DFT results

Q: What does DFT-HSE06 give for CdAuF5 [No. 2] (biaxial ε_∥ = -1.5%, (001) plane)?
A: The d_max from Au to its first coordination shell is 1.923 Å.

Task: estimate the DFT-HSE06 result for ScVTa2O8 [No. 3] ((001) in-plane biaxial strain of +3%, no out-of-plane cell relaxation).
Answer: total magnetic moment per atom 0.17 Bohr magnetons per atom